{"compound": "MgCd2O3", "space_group": "P3m1", "method": "PBE", "volume [Å³/atom]": 15.4}
{"compound": "IrNi3Ge2Si2", "space_group": "No. 6", "system": "(100)-plane biaxial strain: +4.5%, cell clamped out of plane", "method": "PBE", "density of states within about 0.2 eV of the Fermi level [states/eV per atom]": 0.393, "energy relative to the unstrained cell [meV/atom]": 50.47, "mean in-plane stress, positive in tension [GPa]": 11.56}
{"compound": "MnGa2As3O12", "space_group": "No. 5", "method": "r²SCAN", "net moment [μB/atom]": 0.22}
{"compound": "zinc telluride", "space_group": "No. 216", "method": "PBE", "theoretical band gap [eV]": 1.10, "expt.": "band gap = 2.25 eV (sphalerite, at Γ)"}
{"compound": "CaZn5", "space_group": "No. 191", "method": "PBE", "density of states within about 0.2 eV of the Fermi level [states/eV per atom]": 0.358}
{"compound": "Cs6O2BrI", "space_group": "No. 123", "method": "PBE", "remark": "without LO-TO splitting", "top optical phonon [cm-1]": 233}
{"compound": "ZrMoN2", "space_group": "No. 166", "system": "+3.6% [11-20]/[0001] shear strain", "method": "PBEsol", "density of states within about 0.2 eV of the Fermi level [states/eV per atom]": 0.551, "mean Fermi velocity [10⁵ m/s]": 4.730}
{"compound": "spinel magnesium gallate", "method": "PBE", "mean electron mass [m_e]": 0.28}